Relaxed structures from a DFT study of one triplet O2 molecule in amorphous La2Si2O7

They can include metastable forms, forms that only their symmetry keeps from distorting, and reference structures, such as a clean host or a free molecule. Many lattices were held, and may come from another functional. Learned potentials proposed many of the starting structures, and made any amorphous part.

A cell of the film (20 La, 70 O and 20 Si atoms), relaxed in r2SCAN+rVV10:
110
Lattice="11.5944 0.433 0.0442 0.4232 11.7853 0.2698 0.0379 0.2659 11.5464" pbc="T T T"
O 1.904 0.635 0.184
O 2.506 7.435 0.255
Si 10.628 8.501 0.415
O 5.253 1.492 0.466
La 7.675 1.786 0.486
O 9.452 9.694 0.492
O 5.076 6.189 0.756
Si 4.347 2.762 0.866
Si 0.213 3.834 0.854
O 10.294 4.825 1.037
Si 6.123 4.971 1.218
Si 9.9 11.184 1.215
O 1.385 4.902 1.272
Si 1.714 1.367 1.584
O 3.084 2.277 1.822
O 0.499 2.456 1.764
O 10.85 7.744 1.814
La 6.943 9.783 1.832
O 5.112 3.827 1.869
O 4.532 10.731 2.034
O 8.442 11.531 1.956
O 8.325 2.858 2.27
O 7.063 5.656 2.324
O 11.021 10.875 2.281
La 1.645 7.178 2.527
O 1.53 0.31 2.76
La 9.515 6.064 3.022
O 7.98 8.225 3.238
O 3.554 8.506 3.398
Si 4.242 9.969 3.423
O 3.311 5.876 3.747
La 2.527 3.81 3.764
Si 8.484 2.849 3.862
La 5.402 6.744 3.938
O 0.268 5.186 4.022
O 5.73 9.618 4.006
O 0.881 8.64 4.106
O 9.345 1.561 4.423
O 6.953 2.565 4.52
O 9.079 4.237 4.455
La 10.815 10.493 4.49
O 3.428 10.79 4.637
Si 2.215 11.937 4.617
Si 8.188 8.403 4.874
O 2.13 1.57 5.024
O 4.35 3.106 4.953
O 9.436 7.406 5.202
O 6.261 5.004 5.258
O 8.376 9.967 5.328
Si 5.849 3.453 5.405
O 0.903 11.434 5.379
Si 0.329 5.284 5.644
O 6.915 7.727 5.655
La 7.597 0.6 5.927
La 2.243 8.548 5.906
O 1.562 4.201 6.073
La 10.945 2.243 6.243
O 0.898 6.689 6.178
O 5.734 11.978 6.237
La 5.654 9.778 6.521
O 10.66 5.224 6.574
La 8.218 5.631 6.679
La 3.743 1.519 6.903
O 8.61 2.644 6.854
O 5.918 2.886 6.947
O 11.745 9.612 6.878
O 10.31 11.869 7.04
O 4.275 7.621 7.051
O 3.205 10.353 7.478
Si 1.765 3.918 7.724
O 1.097 2.434 7.839
Si 11.109 10.733 7.863
O 3.342 3.779 8.133
O 6.049 5.818 8.089
La 11.179 7.502 8.164
Si 5.285 7.23 8.268
O 7.457 11.2 8.311
O 6.259 8.538 8.437
Si 8.662 2.727 8.457
O 8.932 6.974 8.545
O 1.118 5.108 8.59
O 0.783 11.053 8.614
O 10.17 2.377 8.801
Si 2.415 10.818 8.786
O 8.168 4.191 8.931
O 10.234 9.859 8.881
O 2.531 0.446 9.064
O 5.109 1.086 9.067
La 5.551 3.788 9.124
O 7.582 1.757 9.292
O 1.44 7.646 9.464
Si 6.995 12.201 9.492
La 8.19 9.19 9.65
O 4.634 7.087 9.835
La 0.371 1.436 10.01
O 2.639 9.883 10.151
La 2.379 5.542 10.551
La 8.848 5.764 10.603
Si 1.769 8.597 10.715
O 10.142 7.764 10.806
O 0.556 3.666 10.864
O 7.049 11.396 10.907
O 7.151 7.378 10.967
O 3.933 3.803 11.066
Si 5.531 7.592 11.169
La 4.419 11.55 11.258
O 9.785 0.865 11.439
O 0.417 9.155 11.444
O 6.88 4.505 11.485
O 5.388 9.136 11.613

A cell of the film with one added O2 (20 La, 72 O and 20 Si atoms, net moment 2 μB), relaxed in r2SCAN+rVV10:
112
Lattice="11.7821 0.0593 0.1088 0.0528 11.2827 -0.2407 0.106 -0.2413 11.6377" pbc="T T T"
O 10.871 5.598 0.101
O 0.172 0.811 0.304
O 0.792 3.37 0.322
La 6.266 5.851 0.301
O 2.154 9.94 0.413
O 2.776 1.518 0.598
O 2.199 6.104 0.682
Si 3.72 9.505 0.688
Si 9.618 4.841 0.753
O 7.342 1.441 1.091
La 10.435 8.024 1.212
O 9.423 10.14 1.176
Si 6.309 2.69 1.271
O 8.608 5.991 1.301
O 7.001 9.156 1.522
O 3.594 8.209 1.637
O 4.607 10.526 1.554
O 4.57 5.878 1.932
Si 3.174 6.67 1.927
O 6.537 8.092 1.946
O 10.035 3.885 2.026
O 6.758 4.03 2.01
Si 3.326 1.91 2.109
O 5.004 1.961 2.092
O 0.302 8.981 2.298
La 0.862 4.561 2.355
La 0.529 -0.026 2.516
O 2.953 3.419 2.492
O 9.789 1.187 2.609
O 2.752 0.76 3.099
O 0.114 2.444 3.141
Si 10.306 2.627 3.112
O 10.987 6.372 3.14
O 2.28 6.404 3.226
La 8.398 10.793 3.218
La 4.912 4.318 3.639
La 8.952 5.605 3.829
O 9.448 8.702 3.833
La 4.394 10.461 3.943
O 6.634 6.226 4.172
La 0.515 7.956 4.3
O 9.558 3.257 4.383
O 6.113 8.892 4.437
O 6.406 0.398 4.518
O 0.181 10.75 4.622
O 6.723 3.059 4.743
O 2.966 8.83 4.878
Si 6.568 7.534 5.122
O 4.398 1.761 5.158
Si 6.044 1.743 5.337
O 2.263 3.384 5.315
Si 9.201 8.831 5.45
O 8.502 10.258 5.724
O 4.516 4.907 5.783
O 8.119 7.597 5.777
O 0.576 6.148 5.9
Si 3.016 2.173 5.974
Si 0.921 11.066 5.975
O 2.268 0.666 6.067
O 9.771 5.335 6.234
O 10.513 8.518 6.32
La 8.624 3.154 6.484
O 5.749 7.123 6.516
Si 2.921 8.838 6.496
O 1.438 9.654 6.703
Si 5.548 5.511 6.831
O 6.465 1.678 6.913
Si 11.238 5.513 6.942
O 6.982 4.813 7.047
La 2.437 5.042 7.055
O 4.079 9.729 7.209
O 9.428 1.228 7.339
O 2.831 7.453 7.305
O 0.17 4.104 7.403
O 0.149 0.477 7.507
O 3.435 2.512 7.524
La 7.558 11.12 7.783
O 4.762 5.439 8.241
La 8.509 6.364 8.209
O 10.914 6.418 8.293
Si 10.527 0.807 8.441
O 7.091 8.783 8.419
La 2.871 0.293 8.646
La 11.358 8.75 8.577
O 9.393 4.102 8.749
O 9.988 10.696 8.835
La 4.76 7.84 8.951
La 5.399 3.034 9.056
O 5.06 0.706 9.359
O 1.646 9.874 9.417
O 7.694 2.093 9.461
O 10.693 1.782 9.698
O 2.073 5.087 9.652
O 9.254 8.113 9.768
O 1.732 1.799 9.933
Si 8.372 3.506 9.855
La 11.773 3.933 9.872
O 7.219 4.671 9.895
Si 7.759 8.73 9.942
O 2.405 7.61 10.368
O 7.678 10.29 10.439
O 6.842 7.589 10.644
Si 2.767 6.038 10.739
O 4.377 6.048 10.724
Si 1.562 8.982 10.746
O 4.515 9.29 10.856
O 11.81 8.628 11.038
O 9.106 3.483 11.339
La 5.659 0.101 11.46
Si 1.414 1.668 11.508
O 5.732 2.803 11.462
La 9.61 0.408 11.63

A cell of the film with one added O2 (20 La, 72 O and 20 Si atoms, net moment 2 μB), relaxed in r2SCAN+rVV10:
112
Lattice="11.7821 0.0593 0.1088 0.0528 11.2827 -0.2407 0.106 -0.2413 11.6377" pbc="T T T"
O 0.312 0.769 0.097
O 1.098 3.324 0.118
O 5.422 2.598 0.193
O 10.992 5.437 0.233
O 2.23 9.82 0.344
O 2.111 6.312 0.443
O 2.891 1.399 0.646
La 6.446 6.39 0.59
Si 9.668 4.697 0.793
La 10.501 7.991 0.833
O 7.847 8.456 0.762
Si 3.779 9.461 0.779
O 9.901 10.256 1.062
O 8.652 5.833 1.264
O 7.202 1.168 1.479
Si 6.202 2.453 1.644
O 4.361 5.629 1.553
O 4.52 10.633 1.572
O 3.679 8.145 1.739
Si 3.099 6.63 1.765
O 2.93 3.415 2.146
O 10.033 3.783 2.102
O 0.242 8.81 2.144
La 0.339 11.085 2.125
Si 3.262 1.812 2.213
O 6.674 3.879 2.17
La 0.725 4.491 2.31
O 9.814 1.112 2.586
O 4.883 1.941 2.587
La 8.122 10.726 2.922
O 2.265 6.227 3.065
O 2.548 0.768 3.186
Si 10.226 2.522 3.219
O 10.911 6.301 3.155
O 6.57 6.438 3.278
O 11.821 2.538 3.407
O 6.279 9.144 3.369
La 4.744 4.412 3.676
La 8.865 5.47 3.836
La 4.316 10.472 3.931
Si 6.672 7.804 4.133
La 0.49 7.871 4.203
O 6.352 0.446 4.397
O 9.278 3.04 4.397
O 0.182 10.558 4.44
O 8.304 7.878 4.579
O 2.86 8.667 4.653
O 2.608 3.481 4.886
O 6.333 3.122 4.952
Si 5.941 1.638 5.397
O 8.544 10.333 5.376
O 4.296 1.427 5.462
O 5.847 7.658 5.532
Si 2.847 2.185 5.782
O 4.588 5.368 5.821
Si 8.958 8.841 5.812
Si 0.832 10.955 5.824
O 2.003 0.753 5.899
O 10.528 8.502 5.936
O 0.614 6.242 6.039
O 9.884 5.184 6.055
O 7.294 5.494 6.205
Si 2.89 8.81 6.264
Si 5.849 6.218 6.356
La 8.356 3.229 6.512
O 1.411 9.57 6.568
O 4.055 9.873 6.661
O 6.558 1.428 6.879
Si 11.196 5.503 6.917
La 2.498 5.097 6.957
O 3.014 7.517 7.21
O 2.958 2.694 7.316
O 8.381 8.56 7.334
O 11.73 0.326 7.415
O 9.335 1.366 7.449
O 0.199 4.127 7.389
La 7.673 11.034 7.841
O 5.769 6.548 7.93
O 5.641 3.688 8.186
La 3.378 0.502 8.283
O 10.716 6.329 8.284
Si 10.537 0.845 8.373
La 11.037 8.68 8.375
La 8.152 6.329 8.536
O 8.921 3.972 8.812
La 4.736 8.393 8.846
O 5.466 10.836 8.89
O 9.981 10.786 8.878
O 5.084 2.966 9.005
O 2.377 10.178 9.351
O 11.016 1.798 9.565
O 2.005 5.16 9.564
La 11.632 4.008 9.776
O 2.385 1.799 9.97
O 7.747 1.773 10.005
O 2.519 7.776 10.043
Si 8.142 3.343 10.126
O 6.884 7.679 10.081
O 9.412 7.993 10.153
O 7.148 4.569 10.532
O 4.311 5.904 10.511
Si 2.741 6.253 10.494
O 0.22 8.846 10.479
Si 1.777 9.213 10.472
O 7.847 10.191 10.523
Si 8.031 8.596 10.818
O 4.778 9.016 11.106
O 9.333 3.32 11.335
La 3.706 3.636 11.34
La 5.775 -0.009 11.352
Si 1.611 1.533 11.375
La 9.677 0.488 11.511

A cell of the film with one added O2 (20 La, 72 O and 20 Si atoms, net moment 2 μB), relaxed in r2SCAN+rVV10:
112
Lattice="11.7821 0.0593 0.1088 0.0528 11.2827 -0.2407 0.106 -0.2413 11.6377" pbc="T T T"
O 0.19 0.693 0.161
O 0.799 3.249 0.228
O 10.848 5.446 0.208
O 2.398 9.754 0.301
O 2.769 1.408 0.543
O 7.604 8.477 0.465
O 2.183 6.086 0.655
La 6.298 6.354 0.719
Si 9.513 4.741 0.78
La 10.412 7.965 0.837
Si 3.867 9.253 0.859
O 9.796 10.231 0.943
O 7.159 1.399 1.013
Si 6.086 2.635 1.152
O 8.568 5.919 1.327
O 4.745 10.367 1.635
O 6.493 4.043 1.766
O 3.47 8.138 1.943
O 9.856 3.771 2.048
Si 3.016 6.579 2.033
Si 3.191 1.797 2.099
O 4.866 1.929 2.105
O 4.424 5.829 2.06
O 0.18 8.816 2.128
La 0.234 11.088 2.176
La 0.676 4.43 2.254
O 9.477 1.104 2.525
O 2.747 3.29 2.489
La 7.927 10.512 2.524
O 2.659 0.596 3.036
O 11.667 2.325 3.082
Si 10.062 2.467 3.113
O 2.036 6.218 3.233
O 10.811 6.35 3.153
La 4.752 4.224 3.682
La 8.896 5.435 3.87
O 6.59 6.225 3.856
O 6.237 8.909 3.953
La 4.332 10.463 3.98
O 6.462 0.411 4.235
La 0.38 7.916 4.195
O 9.291 9.774 4.156
O 9.388 3.1 4.425
O 0.291 10.804 4.549
Si 6.681 7.586 4.727
O 2.774 8.746 4.675
O 6.631 3.124 4.765
O 8.317 7.579 5.121
O 4.476 1.613 5.186
Si 6.155 1.656 5.205
O 0.134 3.469 5.159
O 2.641 3.512 5.316
Si 9.124 9.006 5.56
O 4.575 5.233 5.746
O 11.574 2.513 5.857
O 0.606 6.265 5.937
Si 3.209 2.233 6.039
O 2.228 0.873 6.119
Si 0.884 -0.107 6.163
O 10.541 8.588 6.223
O 9.822 5.341 6.271
O 6.011 7.379 6.26
Si 2.858 8.887 6.269
La 8.49 3.19 6.645
O 6.652 1.447 6.724
O 8.155 9.534 6.744
O 1.49 9.785 6.663
O 4.104 9.838 6.698
Si 5.626 5.847 6.764
La 2.502 5.228 7.015
Si 11.249 5.671 6.99
O 6.994 5.049 7.085
O 2.838 7.594 7.208
O 9.363 1.2 7.373
O 0.102 0.427 7.499
O 3.657 2.566 7.577
O 0.275 4.359 7.558
O 4.831 5.936 8.186
La 8.51 6.674 8.182
La 7.434 -0.073 8.278
O 10.9 6.66 8.268
Si 10.518 0.86 8.433
La 3.001 0.31 8.514
La 11.436 8.925 8.509
La 4.663 8.326 8.797
O 9.312 4.433 8.862
O 10.066 10.799 8.981
O 5.163 10.917 9.048
O 7.447 2.566 9.231
O 2.189 9.65 9.311
La 5.164 3.75 9.418
O 6.95 8.093 9.422
O 10.697 1.941 9.598
O 2.318 4.867 9.654
O 1.798 1.671 9.849
Si 8.24 3.809 9.899
La 11.8 3.983 9.905
O 9.405 8.186 10.025
O 7.164 4.989 10.254
O 2.762 7.387 10.281
O 7.745 10.385 10.495
Si 7.959 8.745 10.568
Si 1.888 8.762 10.621
O 0.348 8.358 10.686
Si 2.961 5.827 10.775
O 4.534 5.507 10.903
O 4.886 8.674 11.212
O 5.455 2.445 11.318
O 9.029 3.43 11.312
Si 1.439 1.545 11.417
La 5.524 -0.066 11.487
La 9.633 0.588 11.577

A cell of the film with one added O2 (20 La, 72 O and 20 Si atoms, net moment 2 μB), relaxed in r2SCAN+rVV10:
112
Lattice="11.7821 0.0593 0.1088 0.0528 11.2827 -0.2407 0.106 -0.2413 11.6377" pbc="T T T"
O 7.272 8.229 0.052
O 0.268 0.766 0.174
O 0.835 3.319 0.177
O 10.86 5.417 0.237
O 2.29 9.625 0.272
O 2.84 1.467 0.47
O 2.177 6.093 0.532
Si 3.873 9.291 0.629
La 6.269 6.211 0.768
La 10.367 8.01 0.754
O 10.153 10.209 0.76
Si 9.564 4.707 0.87
O 7.27 1.502 0.964
Si 6.169 2.663 1.215
O 8.594 5.867 1.424
O 3.845 7.948 1.507
O 4.635 10.402 1.488
Si 3.096 6.551 1.857
Si 3.251 1.837 2.039
O 6.592 4.007 1.953
O 4.374 5.614 1.989
La 0.476 10.998 2.025
O 4.937 1.884 2.118
O 0.185 8.738 2.119
O 9.91 3.736 2.161
La 0.762 4.511 2.193
O 2.835 3.329 2.422
O 7.8 9.986 2.409
O 8.125 8.804 2.454
O 9.891 1.052 2.631
O 2.684 0.646 2.965
O 0.169 2.481 3.104
O 2.111 6.387 3.103
Si 10.367 2.492 3.199
O 10.814 6.153 3.351
La 4.755 4.201 3.724
La 4.533 10.608 3.838
La 8.797 5.292 3.907
O 6.454 6.097 3.87
La 0.367 7.805 4.126
O 5.759 8.71 4.156
O 2.665 9.106 4.417
O 6.647 0.563 4.469
O 9.56 2.805 4.578
La 9.075 0.177 4.741
Si 6.477 7.449 4.754
O 10.085 9.267 4.766
O 11.669 0.139 4.878
O 6.773 3.247 4.933
O 8.134 7.557 4.935
O 4.502 1.838 5.157
O 2.488 3.596 5.256
Si 6.165 1.813 5.361
O 4.537 5.131 5.832
Si 8.946 8.721 5.766
O 2.241 0.922 5.973
Si 3.125 2.337 5.967
Si 2.727 9.075 6.023
Si 0.796 0.115 6.054
O 7.948 9.96 6.078
O 0.336 6.473 6.167
O 9.643 5.306 6.38
O 6.074 7.199 6.375
O 1.265 9.876 6.405
O 3.954 9.967 6.622
O 2.745 7.689 6.837
O 6.574 1.587 6.91
La 8.494 3.202 6.855
Si 5.533 5.737 6.908
La 2.39 5.28 6.973
Si 11.109 5.55 7.079
O 9.532 8.104 7.116
O 9.406 1.051 7.158
O 0.167 4.141 7.322
O 0.189 0.719 7.448
O 6.767 4.831 7.439
O 3.534 2.642 7.52
La 7.424 11.121 8.044
O 4.618 5.996 8.225
Si 10.53 0.792 8.343
La 2.947 0.392 8.458
La 8.443 6.471 8.456
La 11.389 8.655 8.467
O 10.897 6.279 8.555
La 4.574 8.426 8.56
O 10.16 10.645 8.739
O 9.278 4.227 8.955
O 6.979 8.439 9.007
O 5.123 -0.107 9.202
O 2.152 9.636 9.215
O 7.498 2.345 9.383
La 5.177 3.669 9.396
O 10.538 1.855 9.537
O 2.219 4.895 9.54
O 1.766 1.748 9.808
La 11.75 3.927 9.825
Si 8.245 3.613 10.045
O 9.356 8.138 10.03
O 2.82 7.377 10.143
O 7.189 4.833 10.337
Si 7.873 8.765 10.377
Si 1.879 8.704 10.506
O 7.807 10.409 10.462
Si 2.954 5.807 10.647
O 0.364 8.209 10.571
O 4.505 5.421 10.838
O 4.758 9.025 10.859
Si 1.487 1.62 11.39
O 5.497 2.591 11.412
O 9.083 3.357 11.441
La 5.629 0.017 11.477
La 9.615 0.528 11.696

A cell of the film with one added O2 (20 La, 72 O and 20 Si atoms, net moment 2 μB), relaxed in r2SCAN+rVV10:
112
Lattice="11.7821 0.0593 0.1088 0.0528 11.2827 -0.2407 0.106 -0.2413 11.6377" pbc="T T T"
O 0.226 0.741 0.147
O 0.834 3.297 0.215
O 10.885 5.495 0.199
O 2.428 9.798 0.293
O 7.631 8.522 0.441
O 2.805 1.456 0.529
O 2.216 6.135 0.636
La 6.333 6.397 0.724
Si 9.549 4.789 0.769
La 10.444 8.015 0.824
Si 3.906 9.308 0.836
O 9.828 10.279 0.926
O 7.196 1.448 1.004
Si 6.124 2.683 1.145
O 8.604 5.967 1.318
O 4.782 10.419 1.617
O 6.534 4.089 1.761
O 3.535 8.174 1.91
O 9.891 3.817 2.035
O 4.449 5.856 2.047
Si 3.052 6.624 2.014
Si 3.225 1.845 2.085
O 4.9 1.978 2.095
O 0.217 8.865 2.113
La 0.71 4.482 2.24
La 0.27 11.137 2.161
O 9.517 1.15 2.515
O 2.778 3.337 2.474
La 7.962 10.559 2.506
O 2.693 0.644 3.022
O 11.705 2.376 3.072
Si 10.099 2.515 3.102
O 10.842 6.397 3.144
O 2.064 6.279 3.212
La 4.783 4.263 3.672
O 6.62 6.277 3.83
La 8.925 5.481 3.858
O 6.277 8.96 3.929
La 4.371 10.515 3.965
O 9.343 9.784 4.113
O 6.503 0.46 4.226
La 0.404 7.968 4.181
O 9.425 3.148 4.413
O 0.319 10.854 4.536
O 6.67 3.173 4.749
Si 6.71 7.636 4.707
O 2.81 8.799 4.652
O 8.343 7.619 5.118
O 4.513 1.663 5.172
Si 6.193 1.707 5.193
O 0.158 3.51 5.157
O 2.671 3.556 5.299
Si 9.153 9.052 5.535
O 4.614 5.271 5.735
O 11.608 2.551 5.855
O 0.646 6.313 5.919
Si 3.242 2.279 6.023
Si 0.919 -0.063 6.148
O 2.265 0.917 6.103
O 6.028 7.432 6.234
O 10.558 8.634 6.222
Si 2.895 8.933 6.247
O 9.862 5.393 6.261
La 8.527 3.243 6.634
O 1.522 9.825 6.642
O 6.688 1.505 6.713
Si 5.663 5.898 6.747
O 8.172 9.616 6.689
O 4.137 9.887 6.68
La 2.542 5.274 7
Si 11.29 5.722 6.976
O 7.04 5.113 7.059
O 2.879 7.639 7.185
O 9.401 1.253 7.359
O 0.14 0.469 7.487
O 0.315 4.411 7.547
O 3.688 2.614 7.561
O 4.873 5.985 8.171
La 8.556 6.728 8.16
La 7.471 -0.02 8.263
O 10.945 6.711 8.255
Si 10.556 0.911 8.418
La 3.035 0.359 8.5
La 11.475 8.978 8.499
La 4.702 8.378 8.773
O 9.348 4.489 8.851
O 10.099 10.851 8.966
O 5.199 10.977 9.026
O 7.481 2.626 9.216
O 2.218 9.701 9.299
La 5.196 3.803 9.412
O 6.992 8.159 9.387
O 10.738 1.993 9.582
O 2.364 4.914 9.639
O 1.836 1.721 9.836
Si 8.273 3.867 9.887
La 11.837 4.036 9.893
O 9.441 8.238 10.009
O 7.198 5.045 10.246
O 2.799 7.438 10.263
Si 7.993 8.797 10.548
O 7.782 10.438 10.482
Si 1.922 8.81 10.609
O 0.383 8.403 10.674
Si 3 5.879 10.759
O 4.573 5.567 10.893
O 4.917 8.751 11.177
O 5.494 2.501 11.31
O 9.064 3.482 11.298
Si 1.475 1.594 11.402
La 5.561 -0.011 11.467
La 9.67 0.638 11.563

A cell of the film with one added O2 (20 La, 72 O and 20 Si atoms, net moment 2 μB), relaxed in r2SCAN+rVV10:
112
Lattice="11.7821 0.0593 0.1088 0.0528 11.2827 -0.2407 0.106 -0.2413 11.6377" pbc="T T T"
O 0.162 0.665 0.241
O 0.73 3.233 0.252
O 10.799 5.398 0.258
O 7.453 8.337 0.284
O 2.361 9.604 0.418
O 2.735 1.391 0.543
O 2.11 5.997 0.459
La 6.22 6.24 0.827
La 10.327 7.93 0.841
Si 3.932 9.232 0.755
Si 9.494 4.669 0.865
O 9.59 10.169 0.943
O 7.186 1.339 1.109
Si 6.117 2.584 1.219
O 8.518 5.831 1.403
O 3.85 7.83 1.529
O 4.756 10.288 1.644
Si 2.972 6.472 1.799
O 6.517 3.966 1.894
O 4.225 5.51 2.027
Si 3.18 1.774 2.092
O 4.854 1.878 2.121
O 9.865 3.692 2.141
O 11.825 8.903 2.25
La 0.65 4.414 2.279
La 0.345 11.084 2.264
O 2.712 3.239 2.514
La 7.982 10.534 2.646
O 9.604 1.043 2.671
O 1.825 6.46 2.904
O 2.674 0.556 3.031
O 10.676 6.305 3.177
Si 10.166 2.425 3.267
O 11.77 2.355 3.253
La 4.742 4.125 3.746
O 6.497 6.199 3.79
La 8.793 5.313 3.897
O 6.247 8.9 3.988
La 4.341 10.521 4.016
O 9.411 9.418 4.08
O 4.094 7.293 4.237
La 0.144 7.877 4.172
O 6.458 0.422 4.36
O 9.526 3.064 4.59
O 2.43 9.072 4.642
O 3.352 6.442 4.734
Si 6.592 7.524 4.728
O 11.847 11.024 4.73
O 6.757 3.119 4.792
O 4.476 1.752 5.168
O 8.193 7.441 5.234
Si 6.162 1.71 5.283
O 2.527 3.551 5.274
Si 9.018 8.891 5.552
O 0.54 6.071 5.771
O 2.232 0.89 6.001
Si 3.14 2.29 6.004
O 4.732 4.801 5.994
Si 0.781 0.095 6.155
O 5.86 7.258 6.219
Si 2.609 9.044 6.244
O 9.756 5.297 6.307
O 10.304 8.431 6.432
O 7.967 9.691 6.457
O 3.965 9.853 6.647
O 6.566 1.539 6.831
La 8.501 3.178 6.766
O 1.323 10.006 6.766
Si 11.258 5.491 6.916
Si 5.621 5.763 6.888
La 2.46 5.207 7.002
O 2.531 7.701 7.118
O 7.009 5.074 7.335
O 0.116 0.873 7.42
O 0.218 4.108 7.406
O 9.312 1.16 7.453
O 3.523 2.581 7.565
La 8.638 6.69 8.118
La 7.409 -0.109 8.249
O 4.709 6.012 8.212
O 11.085 6.465 8.257
La 2.914 0.376 8.508
Si 10.548 0.895 8.458
La 11.53 8.783 8.545
La 4.613 8.4 8.658
O 10.3 10.743 8.932
O 9.319 4.464 8.989
O 5.129 11.056 8.976
O 6.963 8.215 9.184
O 7.463 2.583 9.264
La 5.223 3.709 9.407
O 2.16 9.685 9.396
O 2.279 4.871 9.504
O 10.606 1.948 9.67
O 1.706 1.67 9.88
La 11.768 3.989 9.871
Si 8.234 3.808 9.996
O 9.393 8.151 9.98
O 2.802 7.386 10.206
O 7.124 4.936 10.384
O 7.763 10.376 10.429
Si 7.911 8.716 10.458
Si 2.958 5.798 10.628
O 0.363 8.261 10.731
Si 1.893 8.717 10.661
O 4.508 5.435 10.859
O 4.816 8.946 10.982
La 5.551 -0.05 11.435
O 5.525 2.448 11.37
O 8.989 3.361 11.408
Si 1.381 1.535 11.451
La 9.631 0.55 11.621

A cell of the film (20 La, 70 O and 20 Si atoms), relaxed in r2SCAN+rVV10:
110
Lattice="11.7821 0.0593 0.1088 0.0528 11.2827 -0.2407 0.106 -0.2413 11.6377" pbc="T T T"
O 10.888 5.538 0.188
O 0.18 0.755 0.281
O 0.773 3.319 0.31
O 2.226 9.886 0.448
La 6.305 6.099 0.49
O 2.776 1.478 0.564
O 2.21 6.051 0.662
Si 3.802 9.442 0.696
Si 9.611 4.783 0.806
O 7.33 1.428 1.076
La 10.359 8.001 1.123
O 9.276 10.09 1.072
Si 6.279 2.671 1.234
O 8.628 5.942 1.372
O 3.66 8.135 1.623
O 4.721 10.448 1.551
Si 3.138 6.63 1.933
O 6.712 4.022 1.953
O 4.508 5.804 1.975
Si 3.312 1.875 2.077
O 4.989 1.941 2.086
O 9.991 3.792 2.068
O 0.226 8.948 2.241
La 0.813 4.523 2.338
La 0.579 11.206 2.27
O 2.904 3.37 2.468
O 9.77 1.095 2.636
O 2.773 0.701 3.059
O 0.101 2.382 3.141
La 8.251 10.68 3.071
Si 10.286 2.531 3.165
O 10.908 6.341 3.167
O 2.187 6.411 3.197
La 4.881 4.24 3.63
La 8.917 5.478 3.865
O 9.535 8.87 3.885
La 4.408 10.466 3.925
O 6.613 6.207 3.994
O 6.209 8.887 4.154
La 0.407 7.938 4.256
O 6.409 0.419 4.48
O 9.563 3.151 4.457
O 0.185 10.753 4.614
O 6.745 3.086 4.765
O 2.907 8.858 4.811
Si 6.564 7.532 4.917
O 4.423 1.774 5.153
Si 6.077 1.748 5.331
O 2.308 3.407 5.279
Si 9.151 8.855 5.472
O 8.106 7.544 5.608
O 4.545 4.912 5.761
O 0.59 6.138 5.874
O 8.33 10.179 5.858
O 2.274 0.702 6.043
Si 3.042 2.196 5.962
Si 0.92 11.114 5.956
O 9.803 5.327 6.242
O 5.707 7.201 6.314
O 10.396 8.487 6.421
Si 2.88 8.872 6.423
La 8.604 3.161 6.589
O 1.43 9.711 6.707
Si 5.57 5.606 6.763
O 6.496 1.654 6.9
Si 11.27 5.512 6.942
O 7.02 4.949 7.013
La 2.456 5.055 7.018
O 4.079 9.743 7.105
O 2.772 7.495 7.249
O 9.39 1.19 7.382
O 0.195 4.1 7.407
O 0.15 0.55 7.474
O 3.444 2.545 7.514
La 7.535 11.13 7.835
La 8.57 6.508 8.117
O 4.779 5.565 8.176
O 10.996 6.436 8.293
Si 10.543 0.82 8.45
La 2.899 0.316 8.612
La 11.419 8.759 8.604
O 9.372 4.263 8.806
O 6.974 8.443 8.784
La 4.614 7.882 8.871
O 10.086 10.701 8.877
La 5.354 3.131 9.138
O 5.092 0.697 9.316
O 7.632 2.318 9.352
O 1.776 9.84 9.434
O 2.168 5.026 9.643
O 10.684 1.835 9.68
O 9.292 8.115 9.845
O 1.726 1.772 9.911
Si 8.323 3.679 9.891
La 11.783 3.957 9.879
O 7.186 4.843 10.047
Si 7.819 8.734 10.206
O 7.727 10.391 10.298
O 2.409 7.555 10.366
Si 2.83 5.995 10.74
O 4.442 6.058 10.729
Si 1.625 8.959 10.769
O 4.549 9.23 10.844
O 11.857 8.651 11.042
O 9.088 3.482 11.349
La 5.668 0.067 11.427
O 5.671 2.675 11.423
Si 1.409 1.626 11.484
O 7.166 7.963 11.456
La 9.624 0.43 11.634
